## CdAl$_4$Se$_7$ (C2/c)
GW (G₀W₀@r2SCAN) results
calculated band gap: 2.16 eV

## In$_3$B$_2$NAs$_4$ (Imm2)
hybrid DFT (HSE06) results
calculated band gap: 0.00 eV

## MgNiSn2O6 (R3)
hybrid DFT (HSE06) results
calculated band gap: 3.55 eV

## ZnSnGePAs (P1), +2% biaxial strain in the (001) plane, other dimensions held
HSE03+SOC results
calculated band gap: 0.30 eV

## CaAg$_6$Ge$_2$ (P4/mmm), +1% biaxial strain in the (001) plane
HSE12s results
calculated band gap: 0.00 eV

## RhCoHgAl (F-43m), on the lattice of RhCoZnAl
hybrid DFT (HSE06) results
calculated band gap: 0.00 eV

## C$_{10}$H$_5$Cl$_2$NO$_2$ (P-1), at 1 GPa
HSE06+D3 results
calculated band gap: 3.85 eV

## CsRbCu$_2$H$_4$ (F-43m)
r2SCAN-L results
calculated band gap: 2.10 eV

## Fr9Bi2Sb (Immm), -2.25% biaxial strain in the (010) plane
HISS+SOC results
calculated band gap: 0.00 eV

## SnPb5S6 (P2/m)
hybrid DFT (HSE06) results
calculated band gap: 0.51 eV

## PbCd2STe2 (Imm2), +1% biaxial strain in the (001) plane
DD-PBE0 results
calculated band gap: 1.61 eV

## ZrScP$_4$ (P6/mmm)
BEEF-vdW results
calculated band gap: 0.00 eV

## BaPdC$_2$O$_6$ (R-3m)
LAK results
calculated band gap: 0.00 eV

## pyrochlore Sc$_2$Si$_2$O$_7$, +6.75% shear strain between [001] and [110]
HSE03 results
calculated band gap: 5.12 eV

## U$_2$RhTl$_8$ (P4/mmm)
hybrid DFT (HSE06) results
calculated band gap: 0.00 eV

## MgCu5O6 (P4mm), at 3 GPa
rev-vdW-DF2 results
calculated band gap: 0.00 eV